DFT results

According to mTASK, tetragonal ordered Ba0.5Sr0.5CdBiH (space group P4mm) (1 + 1 superlattice) has a hole effective mass (harmonic mean over directions) of 0.388 mₑ and a median of the optical transition energies of 4.041 eV.
According to PET-OMat-S (machine-learned potential), tetragonal ordered Ba0.5Sr0.5Zn2Bi2 (space group P4/mmm) (1 + 1 superlattice) has a V/N of 28.8 Å³ per atom.